DFT results

Si on C's site near the interface of SiO2 on the polar faces of 4H-SiC, 0.4 Å into the 4H-SiC from interface 2, the C face, (000-1), of 4H-SiC against SiO2, at a site bonded to 4 Si
functional: HISS
remark: one site in one model; one charge is only metastable; the same calculation in HSE06 missed its lab check
transition level above valence band of 4H-SiC (0/-1): 5.19 eV